α-AlF3(01-12), six-coordinated site, reaction Al(C2H5)* + F* + C2H6(g) → Al(C2H5)2* + HF(g) at a top Al atom (originally bonded to 6 F), 1.92 nm^2 surface supercell by HSE06-D3(BJ)//r2SCAN+rVV10 (remark: not checked against measurements; a state may be metastable) → reaction energy of the ligand's uptake 3.27 eV
β-ZrF4(100) with one added ZrF4 unit, reaction Zr(THF)* + THF(g) → Zr(THF)2* at the added Zr atom (originally bonded to 6 F), 1.54 nm^2 surface supercell by HSE06-D3(BJ)//r2SCAN+rVV10 (remark: not checked against measurements; a state may be metastable) → reaction energy of the ligand's uptake -1.29 eV
fluorinated m-HfO2(-111), F areal density 18.3 × 10¹⁴ cm⁻², reaction Hf(OH)2* + F* + H2O(g) → Hf(OH)3* + HF(g) at a top Hf atom (originally bonded to 6 F; already out on the surface, 6.3 Å from its lattice site), 1.31 nm² cell of a rebuilt version of the surface by RPBE//r2SCAN+rVV10 (remark: not checked against measurements; includes a rearrangement of the surface; the surface has many rebuilt forms, and lower ones may exist; the surface is metastable, as it has a lower form) → reaction energy of the ligand's uptake 0.20 eV
HfF4(100) with a single HfF4 unit added, reaction Hf(OCH3)2* + F* + Si(CH3)3(OCH3)(g) → Hf(OCH3)3* + SiF(CH3)3(g) at the added Hf atom (originally bonded to 6 F), 1.52 nm^2 surface supercell by rev-vdW-DF2//r2SCAN+rVV10 (remark: not checked against measurements) → reaction energy of the ligand's uptake -0.49 eV
bare alpha-Al2O3(0001), reaction AlCl3* + DME(g) → AlCl3(DME)* (DME = 1,2-dimethoxyethane) at a top Al atom (originally bonded to 3 O), 1.37 nm^2 surface supercell by RPBE//r2SCAN+rVV10 (remark: not checked against measurements; a state may be metastable) → reaction energy of the ligand's uptake 1.93 eV